Computed values

## clean Y2O3(111) (bixbyite, space group Ia-3), surface O atom (bonded to H and 3 Y; 0.2 Å above the adsorbate-free surface's top heavy atom) beside reacted acetylacetone (enol) (split into C5H7O2 (on Y) and H (on O)), 0.52 nm⁻² coverage
r²SCAN+rVV10 results
remark: other products may be lower
O-H bond distance: 0.96 Å
length of the shortest oxygen–yttrium bond: 2.39 Å
distance from O to its farthest bonded Y neighbor: 2.41 Å

## 1T-hafnium disulfide, substitutional platinum impurity at the hafnium site
DFT-HSE06 results
shortest Pt–S separation, defect charge 0: 2.42 Å
displacement of Pt from the lattice site in charge state 0: 0.00 Å
shortest Pt–S separation, defect charge -1: 2.41 Å
displacement of Pt from the lattice site in charge state -1: 0.00 Å